Q: What does HSE06 give for In5Ta5O4(CN2)F20 [P4mm, no. 99]?
A: The high-frequency relative permittivity is 2.68, the lowest zone-center optical phonon frequency is 9 1/cm and the maximum zone-center phonon frequency with LO-TO splitting is 2300 1/cm.

Q: What does r²SCAN+rVV10 give for Li6Cd5SnSb4 [I-4, no. 82]?
A: The atomic volume is 23.3 A^3/atom.

Task: estimate the Boltzmann equation in PET-MAD, on a structure that the potential relaxed and DFT didn't result for Cs4MgBi2 [Immm, no. 71] (temperature: 300).
Answer: mean relative phonon linewidth at 300 K (BTE, machine-learning potential) 13.32 %

Q: What does r²SCAN give for a (120) slab of ordered Sn0.25Ge0.25Si0.5 [Pna2_1, no. 33]?
A: The surface energy is 0.98 J m-2.